DFT results

We ran r2SCAN+rVV10 on SrGe3Se4 (Pm) and found that its main component Vzz of the EFG tensor at Sr is 4.76 ×10²¹ V/m², its ηQ(Sr) is 0.84, its abs(CQ) for Sr is 35.1 MHz and its position of the highest-frequency peak in the strontium NQR spectrum is 5.50 MHz.
We ran DFT (r2SCAN) on orthorhombic Ga4Mg4Ca3 (#71) and found that its main component Vzz of the EFG tensor at Mg is -0.56 ×10²¹ V/m², its ηQ(Mg) is 0.40, its abs(CQ) for Mg is 2.70 MHz and its position of the highest-frequency peak in the magnesium NQR spectrum is 0.786 MHz.
We ran DFT (r2SCAN) on ZnMnHfS4 (Imma) and found that its main component Vzz of the EFG tensor at Zn is -2.87 ×10²¹ V/m², its ηQ(Zn) is 0.79, its abs(CQ) for Zn is 8.48 MHz, its position of the highest-frequency peak in the zinc NQR spectrum is 2.32 MHz, its main component Vzz of the EFG tensor at Mn is 2.61 ×10²¹ V/m² and its ηQ(Mn) is 0.23.
We ran DFT (r2SCAN) on orthorhombic AlMn6V5 (#71) and found that its main component Vzz of the EFG tensor at Al is 0.26 ×10²¹ V/m², its ηQ(Al) is 0.09, its abs(CQ) for Al is 0.926 MHz and its position of the highest-frequency peak in the aluminum NQR spectrum is 0.277 MHz.
When tetragonal Ga12PdLa2 (#125) is calculated with DFT (r2SCAN), the main component Vzz of the EFG tensor at La is -1.21 ×10²¹ V/m², the ηQ(La) is 0.18, the abs(CQ) for La is 6.00 MHz, the position of the highest-frequency peak in the lanthanum NQR spectrum is 1.28 MHz, the main component Vzz of the EFG tensor at Pd is 0.51 ×10²¹ V/m² and the ηQ(Pd) is 0.00.
We ran DFT (r2SCAN) on orthorhombic SnZn2K4Si (#38) and found that its main component Vzz of the EFG tensor at Zn is -13.8 ×10²¹ V/m², its ηQ(Zn) is 0.25, its abs(CQ) for Zn is 40.7 MHz, its position of the highest-frequency peak in the zinc NQR spectrum is 12.1 MHz, its main component Vzz of the EFG tensor at Sn is -1.62 ×10²¹ V/m² and its ηQ(Sn) is 0.32.
We ran DFT (r2SCAN) on monoclinic VNaCl2F4 (#12) and found that its main component Vzz of the EFG tensor at F is 7.54 ×10²¹ V/m² and its ηQ(F) is 0.06.
We ran r2SCAN+rVV10 on trigonal Tc2AmO8 (#164) and found that its main component Vzz of the EFG tensor at Tc is 6.02 ×10²¹ V/m², its ηQ(Tc) is 0.00, its abs(CQ) for Tc is 18.8 MHz and its position of the highest-frequency peak in the technetium NQR spectrum is 3.13 MHz.
When Ti2GeSi3 (Pmmn) is calculated with DFT (r2SCAN), the main component Vzz of the EFG tensor at Ge is 12.1 ×10²¹ V/m², the ηQ(Ge) is 0.27, the abs(CQ) for Ge is 57.2 MHz and the position of the highest-frequency peak in the germanium NQR spectrum is 9.47 MHz.
When rhombohedral Sc8P3Te3Se (#166) is calculated with DFT (r2SCAN), the main component Vzz of the EFG tensor at P is 0.33 ×10²¹ V/m², the ηQ(P) is 0.99, the main component Vzz of the EFG tensor at Te is -5.24 ×10²¹ V/m², the ηQ(Te) is 0.23, the main component Vzz of the EFG tensor at Se is -1.56 ×10²¹ V/m² and the ηQ(Se) is 0.00.
When orthorhombic Fe2Ge (#62) is calculated with DFT (r2SCAN), the main component Vzz of the EFG tensor at Ge is -7.88 ×10²¹ V/m², the ηQ(Ge) is 0.20, the abs(CQ) for Ge is 37.3 MHz and the position of the highest-frequency peak in the germanium NQR spectrum is 6.20 MHz.
When tetragonal MnMoSrP2 (#119) is calculated with DFT (r2SCAN), the main component Vzz of the EFG tensor at Sr is -4.11 ×10²¹ V/m², the ηQ(Sr) is 0.00, the abs(CQ) for Sr is 30.3 MHz, the position of the highest-frequency peak in the strontium NQR spectrum is 5.05 MHz, the main component Vzz of the EFG tensor at Mo is 2.57 ×10²¹ V/m² and the ηQ(Mo) is 0.00.
When Co3TeO8 (P63mc) is calculated with r2SCAN+U, the main component Vzz of the EFG tensor at Co is 3.86 ×10²¹ V/m², the ηQ(Co) is 0.91, the abs(CQ) for Co is 39.2 MHz, the position of the highest-frequency peak in the cobalt NQR spectrum is 7.65 MHz, the main component Vzz of the EFG tensor at Te is -7.16 ×10²¹ V/m² and the ηQ(Te) is 0.00.
We ran DFT (r2SCAN) on trigonal MoYb2Ba3O9 (#164) and found that its main component Vzz of the EFG tensor at Mo is 1.42 ×10²¹ V/m², its ηQ(Mo) is 0.15, its abs(CQ) for Mo is 0.755 MHz and its position of the highest-frequency peak in the molybdenum NQR spectrum is 0.225 MHz.
When triclinic MoPr2Te4O14 (#2) is calculated with DFT (r2SCAN), the main component Vzz of the EFG tensor at Mo is 2.74 ×10²¹ V/m², the ηQ(Mo) is 0.52, the abs(CQ) for Mo is 1.46 MHz and the position of the highest-frequency peak in the molybdenum NQR spectrum is 0.418 MHz.
We ran r2SCAN+rVV10 on tetragonal NbTiCu6Te8 (#115) and found that its main component Vzz of the EFG tensor at Ti is 0.05 ×10²¹ V/m², its ηQ(Ti) is 0.00, its abs(CQ) for Ti is 0.326 MHz, its position of the highest-frequency peak in the titanium NQR spectrum is 0.070 MHz, its main component Vzz of the EFG tensor at Nb is 0.17 ×10²¹ V/m² and its ηQ(Nb) is 0.00.